Computed values

At the r2SCAN+rVV10 shifted to the HSE06 gap level, Rb2Y2Se3S in P3m1 shows an onset of direct absorption at 1 per μm of 3.61 eV, a theoretical onset above band gap of 0.85 eV, an onset of direct absorption at 10 per μm of 3.74 eV, a direct absorption at 589 nm of 0.00 per μm and an efficiency of an ideal solar cell 0.5 μm thick by direct absorption of 0.6 %. According to r2SCAN+rVV10 shifted to the HSE06 gap, C21H17N in P-1 has an onset of direct absorption at 1 per μm of 3.52 eV, a theoretical onset above band gap of 0.68 eV, an onset of direct absorption at 10 per μm of 4.18 eV, a direct absorption at 589 nm of 0.00 per μm and an efficiency of an ideal solar cell 0.5 μm thick by direct absorption of 2.0 %.